When the reaction MoH2(Cp)* → MoH(Cp)* + H* on Mo(321) is calculated with r²SCAN+rVV10//rev-vdW-DF2 (remark: the same calculation in rev-vdW-DF2 missed its lab check; the barrier may be far too high, as the path may not begin at the reactant's lowest pose), the activation energy from the adsorbed reactant is 0.50 eV.
We ran r²SCAN+rVV10//rev-vdW-DF2 on SiHCH3* → SiCH3* + H* on the Si-terminated C54-TiSi2(111) surface (remark: the same calculation in rev-vdW-DF2 missed its lab check) and found that its activation energy from the adsorbed reactant is 0.49 eV.
When the decomposition of adsorbed Si3H8 to adsorbed SiH3SiH2 and SiH3 over Ni/Si-terminated NiSi(111) with 2.6 preadsorbed silicon atoms per square nanometer (simulation cell of 1.16 nm² in the surface plane) is calculated with r²SCAN+rVV10//rev-vdW-DF2 (remark: the same calculation in rev-vdW-DF2 missed its lab check on clean surfaces' barriers; DFT didn't follow the whole path), the activation energy from the adsorbed reactant is 0.52 eV, the reverse barrier referenced to the products adsorbed separately is 1.67 eV, the transition-state level on the energy profile, with the gas-phase reactant as zero is 0.03 eV and the transition-state energy relative to that on the clean surface, both referenced to the gas phase is 0.27 eV.
We ran r²SCAN+rVV10//rev-vdW-DF2 on the reaction SiH3F* → SiH3* + F* on Si-terminated hexagonal MoSi2(10-11) (remark: the same calculation in rev-vdW-DF2 missed its lab check) and found that its activation energy from the adsorbed reactant is 0.76 eV and its transition-state level on the energy profile, with the gas-phase reactant as zero is 0.50 eV.